Calculated properties

Formula	Case	Method	Remark	Result
adsorbate-free NiAl(110)	ordered monolayer of the phosphonic acid C4H11O3P (R-PO(OH)2 → RPO3H* + ½ H2, R = butyl), 4.33 × 10¹⁴ molecules/cm², 1 per cell	rev-vdW-DF2	this kind of calculation missed its lab check; such changes were mostly too negative	change in work function on coating -1.92 eV
adsorbate-free RuO₂(110)	ordered monolayer of the phosphonic acid C6H7O3P (R-PO(OH)2 → RPO3H* + H*, R = phenyl, H* on a surface anion), 2.55 × 10¹⁴ molecules/cm², 1 per cell	optB88-vdW on rev-vdW-DF2 geometries	this kind of calculation missed its lab check; r2SCAN+rVV10's magnetism here may be an artefact; such changes were mostly too negative; noisy by about 0.05 eV; without spin, though the layer may be magnetic	change in work function on coating -1.07 eV
bare tetragonal SrTiO3(001), TiO2-ended	ordered monolayer of the alcohol C12H26O (R-OH → RO* + H*, R = dodecyl, H* on a surface anion), 4.95 × 10¹⁴ molecules/cm², 3 per cell	rev-vdW-DF2	this kind of calculation missed its lab check; such changes were mostly too negative; protons moved, so the layer isn't quite the equation's product	change in work function on coating (the step in the vacuum level, with no band bending) -1.17 eV
bare Rh(111) surface	ordered monolayer of the alkyne C12H5F17 (R-C≡CH → RCC* + ½ H2, R = 1H,1H,2H,2H-perfluorodecyl), 3.22 × 10¹⁴ molecules/cm², 2 per cell	r2SCAN+rVV10 on rev-vdW-DF2 geometries	this kind of calculation missed its lab check; such changes were mostly too negative	change in work function on coating 0.10 eV